formula; space group; case; theory; calculated band gap [eV]
Pt5PdGe2Si; Amm2; (010) surface, 11.4 Å film; HSE06 hybrid DFT; 0.0